Calculated properties

At the r2SCAN+rVV10 level, a Hg₂SeTe(11-20) slab (R3m) (d_slab = 11.2 Å) shows an ionization potential of 5.22 eV.
At the PBE+D3 level, a sheet of TeI shows an ionization potential of 5.38 eV.
According to PBE+D3(BJ), a sheet of ScSb₃SeTe₅ (Cm) (2 layers thick) (remark: doubtful) has an ionization potential of 4.42 eV.
At the PBE+U level, a sheet of NiCoBr₄ (C2/m) (2 layers thick) shows an ionization potential of 6.43 eV.
According to PBEsol+D3, an AlIn₂PAs₂(11-20) slab (P3m1) (d_slab = 6.3 Å) has an ionization potential of 5.16 eV.
At the r2SCAN+rVV10 level, a sheet of In2BrI (Amm2) (3 layers) (remark: doubtful) shows an ionization potential of 4.80 eV.
According to GGA-PBE, a CuScS₂(11-20) slab (P3m1) (d_slab = 3.8 Å) has an ionization potential of 5.33 eV.
At the HSE03 level, a BN(110) slab (F-43m) (d_slab = 5.1 Å) shows an ionization potential of 7.26 eV.
According to PBE0@PBE, a SnRb₂F₆(10-10) slab (P-3m1) (d_slab = 21.4 Å) has an ionization potential of 9.70 eV.
According to LDA, a sheet of PbSnO₂ (P4/nmm) (2 layers thick) has an ionization potential of 5.51 eV.
According to PBE0@PBE, a Ga₃InP₄(010) slab (Cm) (d_slab = 7.8 Å) has an ionization potential of 6.09 eV.
At the PBEsol+D3 level, a zinc-blende GaN(110) slab (F-43m) (d_slab = 7.9 Å) shows an ionization potential of 5.71 eV. Experiment gives GaN (P63mc) an ionisation energy of 7.5 eV (p-type; sum of electron affinity and band gap).
According to HSE, an Y₂O₃(0001) slab (R-3c) (d_slab = 5.1 Å) has an ionization potential of 4.28 eV.
According to rVV10, a sheet of Sn₂MgGeO₄ (Pm) (1L) (remark: doubtful) has an ionization potential of 4.76 eV.
According to GGA-PBEsol, an alpha-quartz SiO₂(0001) slab (d_slab = 7.3 Å) has an ionization potential of 8.51 eV. Experiment gives SiO2 (amorphous) an ionisation energy of 9.4 eV.
According to HSE03, a sheet of Sn₂ZrSeS₅ (remark: doubtful) has an ionization potential of 6.86 eV.